Within r²SCAN+rVV10, GeTe2 (C2/c) is found to have a NN Ge–Te separation of 2.60 angstrom.

Within DFT (r2SCAN), SrRhIrGa2 (I-4m2) is found to have a NN Ir–Ga separation of 2.46 angstrom, a NN Rh–Ga separation of 2.46 angstrom and a NN Sr–Rh separation of 3.34 angstrom.

Within r²SCAN+rVV10, Y4SnSbSe2 (P2/m) is found to have a NN Y–Se separation of 2.96 angstrom, a NN Y–Sn separation of 3.00 angstrom and a NN Y–Sb separation of 3.02 angstrom.

ScRuSb (Pnma) was studied in DFT (r2SCAN), where its NN Ru–Sb separation equals 2.61 angstrom and its NN Sc–Ru separation equals 2.79 angstrom.

Magnéli phase Ti5O9 was studied in r²SCAN+U, where its NN Ti–O separation equals 1.82 angstrom.

Within DFT (r2SCAN), Ni3InSnS2 (R-3m) is found to have a NN Ni–S separation of 2.15 angstrom, a NN Ni–Sn separation of 2.71 angstrom and a NN Ni–In separation of 2.73 angstrom.

Within DFT (r2SCAN), Au3As (Pmmn) is found to have a NN Au–As separation of 2.52 angstrom.

Within r²SCAN+rVV10, Na2(OH)F (P21/m) is found to have a NN O–H separation of 0.96 angstrom, a NN Na–O separation of 2.28 angstrom and a NN Na–F separation of 2.30 angstrom.